First-principles data

rock salt AlN, Sb incorporated on the Al sublattice, 1-in-27 replacement; r2SCAN; substitution energy 9.89 eV
Pt₉Sc₂Y (#123), Mn incorporated on the Sc sublattice, 1-in-4 replacement; r2SCAN+rVV10; substitution energy 2.65 eV
β-MoB2 (R-3m), Br substituting for B (site 1 of 2), 1 in 16; HSE06; substitution energy 6.26 eV
F₆NiPd (#148), Co incorporated on the Ni sublattice, 1-in-4 replacement; HSE06 (remark: doubtful: it includes the strain energy of another functional's geometry); substitution energy -0.26 eV
Hf2STe3 (Pm), Sb substituting for Te (site 2 of 3), 1 in 12; r2SCAN+D3(BJ); substitution energy 1.67 eV
MgZrSb2 (P-3m1), Ag substituting for Mg, 1 in 9; PET-OMat-S (machine-learned potential); substitution energy 0.94 eV
1T-SiTe₂, As incorporated on the Te sublattice, 1-in-36 replacement; optB88-vdW (remark: doubtful: it includes the strain energy of another functional's geometry); substitution energy 0.49 eV
CaNbO₃ (#161), Ag incorporated on the Ca sublattice, 1-in-6 replacement; r2SCAN+rVV10; substitution energy 4.09 eV